DFT results

Q: What does DFT (r2SCAN) give for Y2ScGa9 (P4/mmm)?
A: The n(Ga 4p) per atom summed over filled states is 2.0 and the gallium 4p band centre (filled states only, Fermi level at zero) is -3.43 eV.

Task: estimate the DFT (r2SCAN) result for Zn₂Ni₅As (I4/mmm, #139).
Answer: n(Ni 3d) per atom summed over filled states 8.9, nickel 3d band centre (filled states only, Fermi level at zero) -1.84 eV, n(Zn 3d) per atom summed over filled states 10, zinc 3d band centre (filled states only, Fermi level at zero) -7.51 eV, n(As 4s) per atom summed over filled states 1.7 and arsenic 4s band centre (filled states only, Fermi level at zero) -12.59 eV

Q: What does r²SCAN+rVV10 give for Ba2GaAsP (Pmmn)?
A: The n(Ba 5p) per atom summed over filled states is 6.0, the barium 5p band centre (filled states only, Fermi level at zero) is -13.81 eV, the n(Ga 4s) per atom summed over filled states is 1.2, the gallium 4s band centre (filled states only, Fermi level at zero) is -7.13 eV, the n(Ga 4p) per atom summed over filled states is 2.3 and the n(As 4s) per atom summed over filled states is 1.7.

Q: What does DFT (r2SCAN) give for Ca12Zn6Ga (Im-3)?
A: The n(Zn 3d) per atom summed over filled states is 10, the zinc 3d band centre (filled states only, Fermi level at zero) is -7.32 eV, the n(Ga 4s) per atom summed over filled states is 1.7, the gallium 4s band centre (filled states only, Fermi level at zero) is -5.28 eV, the n(Ga 4p) per atom summed over filled states is 3.9 and the gallium 4p band centre (filled states only, Fermi level at zero) is -0.87 eV.

Q: What does DFT (r2SCAN) give for Al₃Pt₄PdLa₂ (P4̄m2, #115)?
A: The n(La 5d) per atom summed over filled states is 2.1, the lanthanum 5d band centre (filled states only, Fermi level at zero) is -2.91 eV, the n(La 4f) per atom summed over filled states is 0.2, the lanthanum 4f band centre (filled states only, Fermi level at zero) is -2.29 eV, the n(Pd 4d) per atom summed over filled states is 9.3 and the palladium 4d band centre (filled states only, Fermi level at zero) is -2.90 eV.

Task: estimate the DFT (r2SCAN) result for Nb₂LaRb₂O₇ (Cmcm, #63).
Answer: n(Rb 4p) per atom summed over filled states 5.9, rubidium 4p band centre (filled states only, Fermi level at zero) -13.07 eV, n(La 5d) per atom summed over filled states 1.1, lanthanum 5d band centre (filled states only, Fermi level at zero) -6.31 eV, n(La 4f) per atom summed over filled states 0.2 and lanthanum 4f band centre (filled states only, Fermi level at zero) -4.85 eV

Task: estimate the DFT (r2SCAN) result for Rh₄ScSr₂Sb₃ (P4̄m2, #115).
Answer: n(Sb 5p) per atom summed over filled states 3.7 and antimony 5p band centre (filled states only, Fermi level at zero) -3.68 eV

Task: estimate the DFT (r2SCAN) result for Ga₄Pt₂CaBa (Amm2, #38).
Answer: n(Ga 4p) per atom summed over filled states 2.4 and gallium 4p band centre (filled states only, Fermi level at zero) -3.08 eV

Task: estimate the r²SCAN+rVV10 result for Zn₃Po₂Se (Cc, #9).
Answer: n(Zn 3d) per atom summed over filled states 10, occupied Zn 3d band center relative to the valence band maximum -7.05 eV, n(Po 6p) per atom summed over filled states 5.0, occupied Po 6p band center relative to the valence band maximum -2.29 eV, n(Se 4p) per atom summed over filled states 5.1 and occupied Se 4p band center relative to the valence band maximum -3.33 eV

Task: estimate the DFT (r2SCAN) result for Ti3V2B6 (Cmmm).
Answer: n(Ti 3d) per atom summed over filled states 2.9, titanium 3d band centre (filled states only, Fermi level at zero) -2.30 eV, n(V 3d) per atom summed over filled states 3.9, vanadium 3d band centre (filled states only, Fermi level at zero) -1.92 eV, n(B 2p) per atom summed over filled states 2.6 and boron 2p band centre (filled states only, Fermi level at zero) -4.13 eV

Task: estimate the DFT (r2SCAN) result for Zn₈Cu₂Pd (Imm2, #44).
Answer: n(Pd 4d) per atom summed over filled states 9.6, palladium 4d band centre (filled states only, Fermi level at zero) -3.40 eV, n(Cu 3d) per atom summed over filled states 9.8, copper 3d band centre (filled states only, Fermi level at zero) -3.35 eV, n(Zn 3d) per atom summed over filled states 10 and zinc 3d band centre (filled states only, Fermi level at zero) -7.73 eV

Q: What does r²SCAN+rVV10 give for CaBr2·6H2O (P321)?
A: The n(O 2p) per atom summed over filled states is 5.0, the occupied O 2p band center relative to the valence band maximum is -4.57 eV, the n(H 1s) per atom summed over filled states is 0.4, the occupied H 1s band center relative to the valence band maximum is -7.30 eV, the n(Br 4p) per atom summed over filled states is 5.6 and the occupied Br 4p band center relative to the valence band maximum is -0.94 eV.

Q: What does r²SCAN+rVV10 give for MnCuTeSe (R3m, #160)?
A: The n(Cu 3d) per atom summed over filled states is 9.7, the copper 3d band centre (filled states only, Fermi level at zero) is -2.53 eV, the n(Mn 3d) per atom summed over filled states is 5.3, the manganese 3d band centre (filled states only, Fermi level at zero) is -3.00 eV, the n(Te 5s) per atom summed over filled states is 1.8 and the tellurium 5s band centre (filled states only, Fermi level at zero) is -11.19 eV.

Q: What does DFT (r2SCAN) give for Ir₃NpB₂ (P6/mmm, #191)?
A: The n(Np 6d) per atom summed over filled states is 2.4, the neptunium 6d band centre (filled states only, Fermi level at zero) is -3.54 eV, the n(Np 5f) per atom summed over filled states is 4.1, the neptunium 5f band centre (filled states only, Fermi level at zero) is -0.98 eV, the n(Ir 5d) per atom summed over filled states is 7.8 and the iridium 5d band centre (filled states only, Fermi level at zero) is -3.97 eV.

Q: What does DFT (r2SCAN) give for Ag₄NiLa₅ (P4/mmm, #123)?
A: The n(Ag 4d) per atom summed over filled states is 9.7 and the silver 4d band centre (filled states only, Fermi level at zero) is -5.09 eV.

Task: estimate the r²SCAN+rVV10 result for C₈H₁₇NO₈ (P1̄, #2).
Answer: n(C 2p) per atom summed over filled states 2.5, occupied C 2p band center relative to the valence band maximum -5.32 eV, n(H 1s) per atom summed over filled states 0.6, occupied H 1s band center relative to the valence band maximum -5.61 eV, n(O 2p) per atom summed over filled states 4.7 and occupied O 2p band center relative to the valence band maximum -3.38 eV